DFT-r2SCAN run on tetragonal Ru2Al3 [I4/mmm], Ar_{i} diffusion, highest-energy transition state of (001) in-plane migration, Ar with 2 Ru and 3 Al neighbors finished: vibrational energy ħω of Ar in the fixed host (lower of two modes across the path) = 34 meV, vibrational energy ħω of Ar in the fixed host (higher of two modes across the path) = 58 meV
DFT-r2SCAN run on CoAl [Pm-3m], Ar migration by the interstitial mechanism, at the highest saddle for diffusion in three dimensions, Ar next to 3 Co and 2 Al (remark: run without spin, though r2SCAN would give the crystal moments) finished: vibrational energy ħω of Ar in the fixed host (lower of two modes across the path) = 46 meV, vibrational energy ħω of Ar in the fixed host (higher of two modes across the path) = 52 meV
DFT-r2SCAN run on Ta [Im-3m], Ar migration by the interstitial mechanism, at the highest saddle for diffusion in three dimensions, Ar next to 4 Ta finished: vibrational energy ħω of Ar in the fixed host (lower of two modes across the path) = 43 meV, vibrational energy ħω of Ar in the fixed host (higher of two modes across the path) = 43 meV
DFT-r2SCAN run on orthorhombic rhodium silicide [Pnma], interstitial Ar atom, energetically most favorable site, Ar dislodges Si and takes its place, 4 Rh and 3 Si around Ar, host Si moved off regular sites finished: vibrational energy ħω of Ar in the fixed host (lowest of three modes) = 20 meV, vibrational energy ħω of Ar in the fixed host (middle of three modes) = 34 meV, vibrational energy ħω of Ar in the fixed host (highest of three modes) = 42 meV